compound  symmetry  system  method  result
LaAu2  P6/mmm  no spin  r2SCAN  density 12.14 g/cm³; cohesive energy 4.48 eV/atom; states at Fermi level 0.723 per eV per atom
hexagonal LaFe2Co3  P6/mmm  -  PBE  formation energy -0.05 eV/atom